First-principles data

crystal; system; functional; remark; Bader charge of the attacked In [e]; Bader charge of the leaving O [e]; Bader charge of the molecule's O [e]; Bader charge of the transferred H [e]
amorphous-phase InGaZnO4; reaction In-O + H2O → In-OH + H-O of one molecule with one In-O bond, at one 2.27 Å bond picked as typical, with the attacked In bonded to 6 O, and the leaving O to 2 Ga, 1 Zn and 1 In at angles of 95°, 96° and 96° to the bond, at the transition state; r2SCAN+rVV10; "a learned potential made the glass; other bonds change too; the attacked bond doesn't fully break; a higher saddle may lie on the way"; 1.96; -1.29; -1.33; 0.62